amorphous WO3 with 4.1 OH per nm² (a model of tungsten's native oxide) versus methylated amorphous SiO2 (a model of SiOCH), with 2.8 Si-CH3 and 1.4 OH per nm², initial uptake of bis(ethylcyclopentadienyl)ruthenium after the inhibitor (dimethylamino)trimethylsilane (100 Pa; a layer with a one-molecule gap in each cell wherever it stays, which leaves SiOCH with none), gas-phase precursor at a pressure of 10 Pa | transition-state theory on optB88-vdW//r2SCAN+rVV10 (no better than guessing on published processes) (remark: r2SCAN+rVV10 missed its lab check on sticking probabilities; first steps on ideal surfaces, not a film's selectivity; one patch of a glass that a learned potential made; the limits are for a further step that takes 1 s or no time; the slab may have a lower form; this approach missed its lab check on selectivity; uptake on SiOCH may be too high; uptake on oxidised W may be too low) | lower limit of log10 of the uptake rate on oxidised W over that on SiOCH at 150 °C: -10.7 | log10 of the oxidized-W/SiOCH uptake rate ratio, upper limit, at 150 °C: -7.0